{"compound": "TlSe-type TlInTe2", "method": "SevenNet-l3i5 (machine-learned potential)", "lowest optical phonon at the zone centre (negative if imaginary) [cm⁻¹]": 11.07}